DFT results

At the vdW-DF2 level, Zr6CuGe2 [P-62m, No. 189] shows a formation enthalpy of -0.4 eV atom⁻¹. According to GGA-PBEsol, a neutral W(Ta) center (next to 8 Ta) in Ta7W5 [Cmmm, No. 65] (24-atom cell) has a D(E) averaged from about 0.4 eV below to about 0.4 eV above EF of 0.761 states/eV per atom. According to LDA, a Pd(Au) center in NiAu3As8 [R-3, No. 148] (16.7% Pd) has a D(E) averaged from about 0.4 eV below to about 0.4 eV above EF of 0.406 states/eV per atom. At the HSEsol level, the (010) face of Hf2Mo3Si4 [P2_1/c, No. 14] (10.0 Å film) (remark: doubtful: it includes the strain energy of another functional's geometry) shows a surface formation energy of 2.6 J m⁻².